DFT results

Ni5CuAl4 in No. 123 by r2SCAN -> volume 12 Å³ per atom
YRh2B2C in No. 139, under an applied pressure of 10 GPa by r2SCAN -> lowest optical phonon at the zone centre (negative if imaginary) 114.5 cm⁻¹